First-principles data

Task: estimate the r²SCAN result for trigonal Nb4W2Mo3 (space group P-3m1).
Answer: elastic constant (C11) 354 GPa, elastic constant (C12) 173 GPa, elastic constant (C13) 187 GPa, elastic constant (C33) 340 GPa, elastic constant (C44) 114 GPa and elastic constant (C14) 28.6 GPa